Compound; Symmetry; System; Method; Remark; ¹⁰³Rh isotropic hyperfine coupling constant A_iso [MHz]; Anisotropic ¹⁰³Rh hyperfine constant b (A∥ = a + 2b) [MHz]
diamond cubic Si; Fd-3m; interstitial Rh, charge +1, spin 1, about Td symmetry, nucleus: Rh with 10 Si at 2.45 to 2.75 Å, part of the defect and with the most spin; PBEsol on HSE06 geometries; "transition-metal guests' couplings missed their lab check; not a gapped ground state in this method; the orbital term is left out, and may be large"; 8.61; 0.00